First-principles data

r2SCAN run on chalcopyrite Ga0.5Al0.5As (No. 122) finished: shear modulus = 46 GPa, Young's modulus = 115 GPa